Simulation summary

1. iron ruthenium phosphide FeRu3P4 (C2, #5): GGA-PBEsol V/N 12.9 Å³/atom
2. hafnium zirconium niobium nitride HfZr2NbN4 (R3m, #160), (11-20)-oriented surface, film thickness 4.8 Å: HSE density of states N(E) averaged over approximately EF ± 0.2 eV 0.350 states/eV per atom
3. Ir6Zn3AlGa2 (Cmmm): optB88-vdW density of states N(E) averaged over approximately EF ± 0.4 eV 0.271 states/eV per atom
4. Cs2NbBr2I4 (110) surface (C2/m, #12), film thickness 6.8 Å: TASK density of states N(E) averaged over approximately EF ± 0.2 eV 0.780 states/eV per atom
5. In4PN3 (P6_3mc, #186): r²SCAN V/N 17.8 Å³/atom
6. intermetallic Ca5Cu2In (Fmmm, #69), neutral In-on-Ca antisite defect (14-fold site), 32 atoms per supercell, pure elements as reference: HSE (remark: doubtful: it includes the strain energy of another functional's geometry) ΔEf -0.39 eV
7. NaAgIn2Te4 (I-4), K substituting for Na, 1 in 4: r²SCAN calculated widest band gap in the vicinity of the Fermi level 0.999 eV, calculated highest occupied to lowest unoccupied eigenvalue gap 0.999 eV
8. GaAl4P4As (I-4), Te substituting for P, 1 in 16: r²SCAN lattice parameter along the a axis 8.755 Å, c-axis lattice parameter 5.545 Å, average bond length at the dopant site (4 nearest neighbors) 2.671 Å, lattice volume change on a per-atom basis 1.492 %
9. potassium lithium copper chloride KLiCu2Cl4 (I222, #23), (100)-oriented surface, film thickness 12.7 Å: HISS calculated electronic band gap 4.75 eV
10. Ge3Se2Te (010) surface (P2_1/m, #11), film thickness 4.0 Å: HISS calculated minimum vertical band gap 2.258 eV
11. cesium antimonide Cs2Sb (Pnma, #62), neutral Cs vacancy (11-fold site), 48-atom supercell: r2SCAN+rVV10 total spin magnetic moment of the cell 0.992 Bohr magnetons
12. intermetallic Zr2Zn3 (001) surface (Cmcm, #63), film thickness 8.4 Å: r2SCAN+SOC workfunction 4.14 eV
13. tin telluride Sn2Te5 (C2/m, #12), (010)-oriented surface, film thickness 8.6 Å: GGA-PBEsol E_surf 0.38 J m-2
14. intermetallic Hf3Cu (110) surface (P4/mmm, #123), film thickness 4.4 Å: r2SCAN+rVV10 workfunction 4.09 eV
15. In4GaAs2Sb3 (100) surface (Imm2, #44), film thickness 6.7 Å: LDA VBM depth below vacuum 4.79 eV
16. Pd3Ni3AgAu2In6 (R3, #146): r²SCAN ΔHf -0.29 eV atom⁻¹